At the PBE level, Y2PdInSn4 intermetallic in #123 shows a density of states within about 0.2 eV of the Fermi energy of 0.478 states/eV per atom. According to PBE, cesium sodium gold chloride (Cs2NaAuCl6) in #139 (6 GPa) has a volume of 25.5 Å3/atom. According to PBE, Mn2P2S3Se3 in R3 has an electron band mass of 1.45 m0. At the PBE level, Zn4S3Se in P3m1 (+1% biaxial strain in the (0001) plane) shows an electron band mass of 0.15 m0. At the r²SCAN level, Pd2GeIn in #21 (7.5 GPa) shows a volume of 16.4 Å3/atom. At the vdW-DF-cx level, Bi2FeAlO6 in R3 (+1% biaxial strain in the (0001) plane) (remark: not the ground state; doubtful) shows an orientationally averaged effective hole mass (harmonic average) of 4.051 m0. According to PBE, In2GaAlS6 in R3 has an orientationally averaged effective hole mass (harmonic average) of 0.661 m0. At the HSEsol level, an isolated sheet of hafnium zirconium selenide (HfZrSe4) (uniaxially strained in-plane by +2.4%, normal to a shortest lattice vector) shows a valence band maximum below the vacuum level of 6.06 eV. According to r²SCAN, AgLiTaNbO6 in R3 (remark: doubtful) has an orientationally averaged effective hole mass (harmonic average) of 1.877 m0. According to HSE06@PBE, SnSSe in #164 has a calculated smallest valence-to-conduction band gap at the same k-point of 1.827 eV. According to rev-vdW-DF2, Nb3MoSe6Te2 in #6 (remark: doubtful) has a density of states within about 0.4 eV of the Fermi energy of 0.627 states/eV per atom. According to GFN1-xTB (tight binding), hcp Cu in P63/mmc (+1% biaxial strain in the (11-20) plane) (remark: without LO-TO splitting) has a maximum zone-center phonon frequency (no LO-TO splitting) of 137 cm⁻¹. At the PBE level, YSc2GaN4 in R-3m (R-3m order with 40% unlike pairs) shows a calculated band gap of 0.52 eV. At the PBE+D3(BJ) level, VSn2S3Se3 in #156 (-3% (0001) biaxial strain) shows a strain component in the direction normal to (0001) of 2.490 %. According to PBEsol, Ga4Al3N4As3 in #8 (with the lattice vectors of Ga4Al3N4P3) has an average nearest-neighbor distance ⟨d_NN⟩ of 2.007 Å and an average distance from the As site to its 4 nearest neighbors of 2.357 Å. According to GFN1-xTB (tight binding), zirconium titanium oxide (ZrTi3O8) in #21 (+0.8% (010) biaxial strain) has a volume of 10.9 Å3/atom. At the LDA level, tungsten sulfide (WS2) in #194 (under uniaxial strain of -1.5% in the [1-100] direction) (remark: doubtful) shows an electron band mass of 0.47 m0. According to PBEsol, hafnium titanium molybdenum silicide (HfTiMo2Si8) in #6 has a density of states within about 0.4 eV of the Fermi energy of 0.414 states/eV per atom. At the TPSS level, Al2PAs in #46 (remark: doubtful: it includes the strain energy of another functional's geometry) shows an energy relative to the ordered R3m structure of -0.757 meV atom⁻¹. At the LDA level, Si in #206 shows a relative energy vs. the Cmcm polymorph of 23.50 meV atom⁻¹. At the LAK level, a sheet of Sb2SeTe2 (-1.5% biaxial strain in its plane) (remark: doubtful) shows a valence band maximum below the vacuum level of 4.64 eV. At the PBE level, lead titanium manganese oxide (Pb2TiMnO6) in #123 (+2% (001) biaxial strain) shows a volume of 12.4 Å3/atom. According to PBEsol, CuAu-ordered Ga2AsP (-3% (001) biaxial strain) has an orientationally averaged effective hole mass (harmonic average) of 0.152 m0, an E_strain of 16.80 meV atom⁻¹ and a mean in-plane normal stress in the tension-positive convention of -4.267 GPa. According to PBE+D3(BJ), Sn2SSe3 in #156 has a density of states within about 0.2 eV of the Fermi energy of 0.399 states/eV per atom.